First-principles data

| Formula | Space group | Functional | Shortest Ba–N distance [Å] | Shortest Ba–Au distance [Å] | Shortest Ba–In distance [Å] |
|---|---|---|---|---|---|
| barium gold indium nitride Ba6AuIn2N | P21/c | r2SCAN | 2.74 | 3.25 | 3.58 |